* ScCr6Ge6 [P6/mmm], (10-11) surface, 11.5 Å film: HISS (remark: doubtful: it includes the strain energy of another functional's geometry) γ_surf 2.08 J/m2
* Sr2Au3Ag intermetallic [No. 8]: hybrid DFT (HSE06) density of states within about 0.4 eV of the Fermi energy 0.277 states/eV per atom
* super-Cmcm indium(III) antimonide, Te replacing In (site 2 of 2), substitution level 1/12: DFT (PBEsol) density of states within about 0.4 eV of the Fermi energy 0.436 states/eV per atom
* Cd5Zn3S3Se5 [P3m1]: DFT-LDA (remark: doubtful: it includes the strain energy of another functional's geometry) E_f -0.59 eV/atom
* Ca5Pb3 [P63/mcm], (10-11) surface, 10.4 Å film: DFT (r2SCAN) (remark: doubtful: the gap is so narrow that the bands may be crossed or inverted) calculated band gap Eg 0.13 eV
* MgIr2Sn2 intermetallic [No. 164], (11-20) face, slab thickness = 8.9 Å: DFT (r2SCAN) E_vac − EF 4.37 eV
* molybdenum nickel silicide MoNi2Si3 [No. 160]: MACE-MPA-0 (machine-learned potential) volume 13.9 Å³ per atom
* Br2 O2 Pb4 S1 (010) [No. 12], slab thickness = 8.1 Å: DFT (r2SCAN) calculated minimum direct energy gap 2.393 eV
* MgPb4Se5 [C2/m], neutral Mg-on-Pb antisite (site 1 of 2), 30-atom cell: r2SCAN-L calculated largest Eg near the Fermi energy 1.052 eV, calculated HOMO-LUMO energy gap ΔEHL 1.052 eV
* ScAuZnAl, (110) film, about 9 Å thick, with Cd for the outermost Zn: rMS-RPBEl density of states within about 0.2 eV of the Fermi energy 0.397 states/eV per atom
* cesium rubidium gold phosphide CsRbAuP [No. 40], neutral He interstitial, supercell of 32 atoms: DFT (r2SCAN) calculated largest Eg near the Fermi energy 1.173 eV, calculated HOMO-LUMO energy gap ΔEHL 1.173 eV
* WPd7 [I4/mmm], Pt substituting for Pd (next to 8 Pd and 4 W), 1 in 28: DFT (r2SCAN) density of states within about 0.4 eV of the Fermi energy 0.774 states/eV per atom
* strontium platinum phosphide Sr4Pt3P [No. 25], Na replacing Sr (next to 4 P and 3 Pt), substitution level 1/16: GAM (remark: doubtful: it includes the strain energy of another functional's geometry) substitutional energy 0.49 eV
* uranium borocarbide (100) [No. 63], slab thickness = 9.0 Å: DFT (r2SCAN) density of states within about 0.2 eV of the Fermi energy 1.086 states/eV per atom
* Ru2ZnAl3 [P4/mmm], Mg substituting for Zn, 1 in 4: rMS-RPBEl (remark: doubtful: it includes the strain energy of another functional's geometry) substitutional energy 0.54 eV
* LaYSc2O8 [Cm]: DFT (r2SCAN) E_f -3.13 eV/atom
* BaNiGe [Cmce], (001) surface, 15.4 Å film: r2SCAN+rVV10 density of states within about 0.2 eV of the Fermi energy 0.834 states/eV per atom
* yttrium germanide Y5Ge3 [No. 193], neutral interstitial Y, supercell of 32 atoms: DFT (r2SCAN) density of states within about 0.4 eV of the Fermi energy 0.678 states/eV per atom
* Y6NiIn2 intermetallic [No. 189], Ta replacing Y (14-fold site), substitution level 1/18: DFT (r2SCAN) density of states within about 0.4 eV of the Fermi energy 1.132 states/eV per atom
* lanthanum zinc chromium oxide La2ZnCrO6 [No. 148], (11-20) face, slab thickness = 11.1 Å: HSEsol electron affinity (EA) 4.34 eV
* KAgF3 [Pnma]: r2SCAN-L density of states within about 0.4 eV of the Fermi energy 0.298 states/eV per atom
* SeO2 [Pmc21], Ga substituting for Se (site 2 of 2), 1 in 8: MVS total spin moment ms of the cell 1 μ_B, largest atomic spin magnetic moment 0.765 μ_B
* niobium cobalt silicide NbCoSi [No. 129], In replacing Si, substitution level 1/8: SOGGA density of states within about 0.4 eV of the Fermi energy 0.561 states/eV per atom
* RhCo3Pt2 intermetallic [No. 164]: PET-OMat-S (machine-learned potential) (remark: without LO-TO splitting) maximum zone-center phonon frequency (no LO-TO splitting) 240 cm-1